DFT results

formula  symmetry  system  theory  average outward relaxation of the first-neighbor shell around the defect [Å]  largest host-atom relaxation distance [Å]
BN  F-43m  neutral N vacancy, 32-atom cell  PBE  0.056  0.056